DFT (PBEsol) gives YLuZnIn (space group I4/mmm) a polycrystalline longitudinal sound velocity of 3.862 km/s, a transverse elastic wave velocity in the polycrystal of 2.175 km/s and a θD from the mean sound velocity of 254.1 K.
PET-OMat-S (machine-learned potential) gives CaCdGe (space group P4/nmm) a GH of 26.80 GPa, an E_Hill of 67.37 GPa, a single-crystal elastic constant C11 of 83.80 GPa, a single-crystal elastic constant C12 of 22.66 GPa, a single-crystal elastic constant C13 of 29.24 GPa and a single-crystal elastic constant C33 of 85.98 GPa.
DFT (PBEsol) predicts that GaV2N MAX phase has an atomic volume of 11.4 Å^3/atom.
TM predicts that magnesium molybdenum phosphide (Mg3MoP4) (space group Pmn2_1) ([100] axis strained uniaxially by +0.5%) has an E_strain of 0.059 meV atom⁻¹ and a σ (uniaxial, tension positive) of 0.165 GPa.
DFT (PBEsol) gives cadmium scandium sulfide (CdSc2S4) (space group P-42m) (in the CdAl2S4 lattice) (remark: without LO-TO splitting) a maximum zone-center phonon frequency (no LO-TO splitting) of 405 cm^-1.
PET-OMAD-S (machine-learned potential) predicts that the Ca-La-Pb compound CaLaPb6 (space group Fm-3m) has a B0 of 41 GPa.
rVV10 gives YHSeS (space group Pm) an atomic volume of 23.1 Å^3/atom.
HSE06 hybrid DFT predicts that the Ti-Ir-Pd compound Ti3Ir2Pd (space group P4/mmm) (remark: doubtful: it includes the strain energy of another functional's geometry) has a ΔEf of -0.87 eV per atom.